DFT results

an O vacancy near the interface of amorphous ZrO2 on amorphous Al2O3, 4.1 Å into the amorphous Al2O3 from interface 1, at a site bonded to 3 Al | HISS (remark: one site in one model; a nearby site is lower; a lower state of another sort isn't counted; includes a wider rearrangement of the stack; not converged with the cell's size; a lower structure may be missing; the same calculation in HSE06 missed its lab check) | Fermi level above the amorphous ZrO$_{2}$ VBM at which charge states +2 and +1 have equal formation energy: 4.88 eV
interstitial O near the interface of amorphous ZrO2 on amorphous SiO2, 0.6 Å into the amorphous ZrO2 from interface 1, bonded to 2 O at charge +2, bonded to 2 Si + 1 Zr at charge -2 | TASK (remark: one site in one model; a metastable level in HSE06; the defect moves or rebonds away from this site; the same calculation in HSE06 missed its lab check) | Fermi level above the amorphous ZrO$_{2}$ VBM at which charge states +1 and 0 have equal formation energy: 0.83 eV